DFT results

We ran r2SCAN+rVV10 shifted to the HSE06 gap on monoclinic C12H15N3S2 [#9] and found that its static refractive index n(0) is 1.83, its ε_inf is 3.33, its refractive index at 589 nm is 1.89, its long-wavelength birefringence is 0.248, its 589 nm birefringence is 0.314 and its constringence is 14.
We ran r2SCAN+rVV10 shifted to the HSE06 gap on monoclinic AcCeNa2Te4 [#10] and found that its static refractive index n(0) is 2.39, its ε_inf is 5.73, its refractive index at 589 nm is 2.56, its long-wavelength birefringence is 0.105, its 589 nm birefringence is 0.142 and its energy at which direct absorption first reaches 1 per micrometre is 3.03 eV.